crystal & space group & system & functional & remark & result \\
\hline
4H-silicon carbide & P63mc & complex of a boron substitutional on silicon and a boron substitutional on silicon, in its lowest form at each charge & DFT-HSE06 & not checked against measurements & ΔEf (q = 0) at a hydrostatic volume change ΔV/V0 = -1.5% -218 meV; ΔEf (q = 0) at a hydrostatic volume change ΔV/V0 = +1.5% 206 meV; change in defect formation energy at -2% biaxial strain in the (001) plane for charge state 0 -584 meV; change in defect formation energy at +2% biaxial strain in the (001) plane for charge state 0 432 meV; change in defect formation energy at -1% strain under uniaxial stress along [100] for charge state 0, most favorable orientation -141 meV; change in defect formation energy at +1% strain under uniaxial stress along [100] for charge state 0, most favorable orientation 27 meV \\
ZrSiO4 & I41/amd & vacancy of Si next to interstitial H, in its lowest form at each charge & DFT-HSE06 & not checked against measurements & hydrostatic strain-induced shift in formation energy for charge state q = -3 at ΔV/V = -1.5%, with EF at the valence band maximum 195 meV; hydrostatic strain-induced shift in formation energy for charge state q = -3 at ΔV/V = +1.5%, with EF at the valence band maximum -224 meV; change in defect formation energy at -2% biaxial strain in the (001) plane for charge state -3, with the Fermi level at the VBM 203 meV; change in defect formation energy at +2% biaxial strain in the (001) plane for charge state -3, with the Fermi level at the VBM -310 meV; formation energy at -1% strain under [100] uniaxial stress relative to the unstrained crystal, charge state -3, energetically most favourable orientation, Fermi level at the valence band maximum 40 meV; formation energy at +1% strain under [100] uniaxial stress relative to the unstrained crystal, charge state -3, energetically most favourable orientation, Fermi level at the valence band maximum -77 meV \\